Calculated properties

The etch step H2O2(g) → H2O (near the surface, with no covalent bond to it) + O (on the site's own Si and its neighbour Si), with the surface's Si-Si (the named bond) parted (the first reaction of H2O2 near the Si-Si dimer bond of (*O)(*Si)(*SiH)SiH; O inserted in one of its back bonds) on silicon (100)-(2×1) with a single hydrogen on each dimer atom (1.18 nm² cell) was studied in r2SCAN+rVV10 (remark: not checked against measurements), where its E$_{ads}$ before reaction (negative = bound) equals -0.37 eV and its ΔE$_{rxn}$ (separated reactants → product) equals -5.82 eV.

Within r2SCAN ΔSCF on r2SCAN+rVV10 geometries, a Ge atom (in C6H20GeHfN3O3; bonded to 3 O, and to O of the surface) of the adsorbed product of the step Ge-O-H* + Hf(NMe2)4 → Ge-O-Hf(NMe2)3* + HNMe2 (earlier: GeCl4 binds at O-H and loses Cl as HCl, then H2O replaces the grafted group's Cl with OH, releasing HCl (three times)) on α-cristobalite SiO2(101) with 4.9 single silanols per nm² (coverage 0.61 per nm²) (remark: its lab check passed, but had no case like this; a 3p hole stands in for the 3d one; the product may have lower forms) is found to have a Ge 3d5/2 core-level binding energy (CLBE, from the surface's pre-adsorption vacuum level, aligned to one measured peak) of 37.27 eV.

An O atom (bonded to 1 In, 1 Ga and 1 Zn; 2.41 Å from the defect) at an O vacancy holding two H (charge 0; as two H on metals; the missing O was bonded to 1 In, 1 Ga and 2 Zn; nearest metals Ga at 1.9 Å, Zn at 2.2 Å, In at 2.4 Å, Zn at 2.5 Å and Ga at 3.5 Å) in amorphous phase of InGaZnO$_4$ (3 K/ps quench) was studied in r2SCAN (remark: not checked against measurements; a learned potential made the glass; with the core hole its sign may differ), where its initial-state ΔBE(O 1s) vs. the O mean in the defect-free film equals 0.36 eV and its initial-state O 1s core-level binding energy shift relative to the same atom in the defect-free structure equals 0.06 eV.

Within LAK on r2SCAN geometries, an O atom (bonded to 3 In; 3.17 Å from the defect) at an O vacancy (charge 0; the missing O was bonded to 3 In and 1 Ga; nearest metals Ga at 1.5 Å, In at 1.8 Å, In at 2.4 Å, In at 3.3 Å and Ga at 3.3 Å) in amorphous In-Ga oxide (In:Ga = 3:1) (remark: such values missed their lab check; a learned potential made the glass) is found to have a ¹⁷O quadrupolar coupling constant C_Q of 5.03 MHz.

Within RPBE, interstitial O in Zr2Si (I4/mcm) (remark: not checked against measurements) is found to have a formation energy relative to the most stable O site in the extreme Zr-rich limit, where a native defect has zero formation energy of 0.00 eV, a formation energy relative to the most stable O site in the extreme Si-rich limit, where a native defect has zero formation energy of 0.00 eV and a relative formation energy of O (most stable site = 0) at chemical potentials midway between the two limits of 0.00 eV.

An ordered monolayer of the thiol C6H5F9S (R-SH → RS* + H*, R = 1H,1H,2H,2H-perfluorohexyl, H* on a surface anion) on bare m-WO$_3$(001) surface was studied in BEEF-vdW on rev-vdW-DF2 geometries (remark: not checked against measurements; a small difference, which magnifies errors; at one density or more, protons moved, so the layer isn't quite the equation's product), where its ΔE per added molecule (1.84 → 3.69 molecules/nm², ΔE < 0 favorable) equals -1.2 eV.

Within ωB97M-V without VV10//ωB97X-D3(BJ), gaseous CrOBr (name: bromooxochromium) is found to have a molecular dipole moment of 2.30 D.

the reaction Rh(C2H4)2(acac)(g) + 8 N2O(g) → Rh(s) + 2 C2H4(g) + 5 CO2(g) + 7/2 H2(g) + 8 N2(g) (acac: acetylacetonate) was studied in RPBE//rev-vdW-DF2 (remark: this method missed its lab check, putting depositions too far uphill), where its electronic energy of reaction equals -18.37 eV, its Δ$_r$G at 200 °C, p$_i$ = 1 bar for every gas equals -25.84 eV, its Δ$_r$G at 300 °C, p$_i$ = 1 bar for every gas equals -27.16 eV and its Δ$_r$G at 400 °C, p$_i$ = 1 bar for every gas equals -28.50 eV.

Within r2SCAN-D4//ωB97X-D3(BJ), the gas-phase dissociation MoCl3Br → MoCl3 + Br (remark: not checked against measurements) is found to have a bond dissociation energy D_0 of 3.08 eV.

CNC(CH₃)NCO adsorbed on the Ir (111) facet was studied in rev-vdW-DF2, where its minimum adsorbate–surface C–Ir distance equals 2.00 Å, its minimum adsorbate–surface N–Ir distance equals 2.04 Å, its r$_{max}$(C–N), adsorbate-internal bonds equals 1.41 Å, its C–C bond distance in the adsorbate equals 1.49 Å and its C-O bond length of the adsorbed species equals 1.21 Å.

Within r2SCAN, an O atom (bonded to 1 In, 2 Ga and 1 Zn; 2.83 Å from the defect) at an O vacancy holding two H (charge +2; as one H on metal and a hydroxyl; the missing O was bonded to 1 In, 2 Ga and 1 Zn; nearest metals Ga at 1.7 Å, Ga at 2.2 Å, In at 2.4 Å, Zn at 2.5 Å and Zn at 3.6 Å) in amorphous 1:2:1 indium-gallium-zinc oxide (remark: not checked against measurements; a learned potential made the glass; without the cell's charged background, about 0.2 eV higher per unit of positive charge; with the core hole its sign may differ) is found to have an initial-state ΔBE(O 1s) vs. the O mean in the defect-free film of 0.17 eV and an initial-state O 1s core-level binding energy shift relative to the same atom in the defect-free structure of -0.25 eV.

the 180° wall between polar domains on the (10$\bar{1}$0) plane of wurtzite Zn$_{0.750}$Ca$_{0.250}$O (the zigzag inversion boundary IDB*, one random arrangement of 216 sites) was studied in r2SCAN+rVV10 (remark: not checked against measurements), where its domain wall energy equals 104 mJ/m² and its average activation energy per unit wall area for moving a flat domain wall by one step equals 167 mJ/m².

the gas-phase dissociation GaH(NMe2)⁺ → Ga(NMe2)⁺ + H was studied in ωB97M-V//ωB97X-D3(BJ) (remark: not checked against measurements), where its reaction energy for dissociation at 0 K equals 2.10 eV.

Within r2SCAN with HSE06 band edges, a Ce atom occupying a Pb lattice site in PZT 50/50 (R3m, rhombohedral) (on the 3a site with 9 O neighbours at a mean 2.77 Å, with the pure elements as reservoirs) (remark: not checked against measurements) is found to have a defect formation energy at mid-gap of -5.86 eV and a most stable charge state with the Fermi level at midgap of 1 e.

polar orthorhombic (Pca21) Hf0.75Zr0.25O2 with uncompensated vacancies on 6.25% of the O sites (stress-free, one quasi-random Hf24Zr8O60 cell) was studied in r2SCAN+rVV10, where its cell volume normalized per cation site equals 33.04 Å³ and its average anion off-centering along the polar direction, relative to the fluorite sites equals 0.303 Å.

Within r2SCAN, a Ga atom (bonded to 4 O at 1.83 to 1.87 Å) (the lower in coupling of 2 such) in amorphous Ga-Zn oxide (Ga:Zn = 1:1) (defect-free, quenched sample 2) (remark: such values missed their lab check; a learned potential made the glass) is found to have a C_Q(⁷¹Ga) of -13.5 MHz and an EFG asymmetry parameter η of 0.84.